Computed values

## rhombohedral ordered GaTe$_{0.5}$Se$_{0.5}$ in R3m
HSE06+D3 results
V/N: 26.1 A^3/atom